DFT results

Q: What does r2SCAN+rVV10 give for the etch step (*NH)(*O)2SiF + CH3F(g) → (*NH)(*O)SiF2 + *OCH3 (CH3F breaking the Si-O back bond; NH in place of one of the site's O neighbours) on α-cristobalite SiO2(101) with 4.9 single silanols per nm² (1.63 nm² cell)?
A: The Si-F distance at the transition state (a bond that the reaction forms) is 1.73 Å, the O-C distance at the transition state (a bond that the reaction forms) is 2.36 Å, the F-C distance at the transition state (a bond that the reaction breaks) is 2.18 Å, the Si-O distance at the transition state (a bond that the reaction breaks) is 1.75 Å and the lower bound on the transition state's imaginary frequency is 347 cm-1.

Task: estimate the r2SCAN+rVV10 result for the etch step (*O)(*Si)(*SiH)SiF + HF(g) → (*O)(*Si)SiF2 + *SiH2 (HF breaking the Si-Si dimer bond; O inserted in one of its back bonds) on dimer-reconstructed Si(100)-(2×1) surface with each dimer atom capped by one H (simulation cell with a 1.18 nm² cross-section parallel to the surface).
Answer: Si-F distance at the transition state (a bond that the reaction forms) 1.98 Å, Si-H distance at the transition state (a bond that the reaction forms) 1.96 Å, F-H distance at the transition state (a bond that the reaction breaks) 1.04 Å, Si-Si distance at the transition state (a bond that the reaction breaks) 2.97 Å and lower bound on the transition state's imaginary frequency 417 cm-1

Task: estimate the r2SCAN+rVV10 result for the etch step (*N)3SiF + HF(g) → (*N)2SiF2 + *NH (HF breaking the Si-N back bond) on amorphous Si3N4 with 4.3 F and 4.3 NH per nm² (at the Si that starts bonded to F at 1.58, N at 1.73, N at 1.77 and N at 1.80 Å, whose 1.80 Å bond breaks, 1.16 nm² cell) (remark: one patch of a glass that a learned potential made; one site of one small amorphous model; the surface is metastable, as it has a lower form).
Answer: Si-F distance at the transition state (a bond that the reaction forms) 2.11 Å, N-H distance at the transition state (a bond that the reaction forms) 1.33 Å, F-H distance at the transition state (a bond that the reaction breaks) 1.11 Å, Si-N distance at the transition state (a bond that the reaction breaks) 1.95 Å and lower bound on the transition state's imaginary frequency 485 cm-1

Task: estimate the r2SCAN+rVV10 result for the etch step (*GeH)(*Si)2SiH + HF(g) → (*GeH)(*Si)SiHF + *SiH (HF breaking the Si-Si back bond) on dimerized Si$_{0.5}$Ge$_{0.5}$(100)-(2×1) with all dimer atoms singly capped by hydrogen (Si site with initial bond lengths Si–H 1.49 Å, Si–Si 2.35 and 2.36 Å, Si–Ge 2.46 Å, cleavage of the 2.36 Å bond, 1.22 nm² surface cell) (remark: one random arrangement of the alloy).
Answer: Si-F distance at the transition state (a bond that the reaction forms) 2.02 Å, Si-H distance at the transition state (a bond that the reaction forms) 1.70 Å, F-H distance at the transition state (a bond that the reaction breaks) 1.32 Å, Si-Si distance at the transition state (a bond that the reaction breaks) 2.67 Å and lower bound on the transition state's imaginary frequency 861 cm-1